DFT results

compound	space group	theory	result
MnNiS₄	Imma	DFT (r2SCAN)	volume 17.9 Å³ per atom
RbKThBr6	P-31c	r2SCAN+rVV10	nearest neighbours (Th–Br) 2.84 Å; nearest neighbours (K–Br) 3.26 Å; nearest neighbours (Rb–Br) 3.39 Å
MnNi6Ga	P4/mmm	DFT (r2SCAN)	log moment slope with log volume 0.85; hydrostatic bulk modulus 192 GPa
Na2ZnSi3O8	P21	r2SCAN + SOC	r2SCAN gap with the coupling 4.69 eV
Co₃Ta₂Si	P6₃/mmc	DFT (r2SCAN)	magnetisation 0.061 T; spin polarisation at Fermi level 12 %
NbYCa₂O₆	P2₁/c	DFT (r2SCAN)	elastic constant (C11) 245 GPa; elastic constant (C12) 115 GPa; elastic constant (C13) 85.5 GPa; elastic constant (C22) 285 GPa; elastic constant (C23) 84.1 GPa; elastic constant (C33) 264 GPa
ThCe₂Li₃Se₆	C2/m	DFT (r2SCAN)	formation energy -1.84 eV per atom
Np₂O₂Cl₅	Cmmm	hybrid DFT (HSE06)	computed band gap 0.00 eV
GaIn₂Sr₄	R-3m	DFT (r2SCAN)	quadrupole coupling size (Ga) 0.166 MHz; highest NQR line (Ga) 0.083 MHz
AgAu4Zn2Si	R-3m	DFT (r2SCAN)	electrons per atom (filled shells, Ag 4d) 9.9; band centre from the Fermi level (filled shells, Ag 4d) -5.26 eV; electrons per atom (filled shells, Au 5d) 9.7; band centre from the Fermi level (filled shells, Au 5d) -5.16 eV; electrons per atom (filled shells, Zn 3d) 10; band centre from the Fermi level (filled shells, Zn 3d) -7.93 eV
CaRuO4	P-1	DFT (r2SCAN)	bulk over shear modulus 2.07; longitudinal sound speed 5.56 km/s; transverse sound speed 3.02 km/s; mean sound speed 3.37 km/s; Debye temperature 429 K; minimum lattice thermal conductivity 1.2 W/(m K)
MgZn2-type Tc₂Er	-	DFT (r2SCAN)	interband ε2 (0.5 eV) 96; interband ε2 (0.75 eV) 83; interband ε2 (1 eV) 66; interband ε2 (1.25 eV) 49; interband ε2 (1.5 eV) 43; interband ε2 (2 eV) 28
CoNbTe2	P21/c	r2SCAN+rVV10	colour CIELAB (L*) 72; colour CIELAB (a*) -2; colour CIELAB (b*) 0.00; colour CIELAB (C*) 2
ScNaFr₂F₆	Fm-3m	DFT (r2SCAN)	electron density of states mass 32 m_e; effective density of conduction states at 300 K 4.5e+21 per cm³; distance to the next conduction band 0.00 eV; hole mass 5.1 m_e; hole density of states mass 23 m_e; effective density of valence states at 300 K 2.8e+21 per cm³
SnZn₄Au₄	I4/m	DFT (r2SCAN)	permittivity at 633 nm (ε1) -29; permittivity at 633 nm (ε2) 21
YRh2Al10	Cmcm	DFT (r2SCAN)	states at the Fermi level 0.29 per eV per atom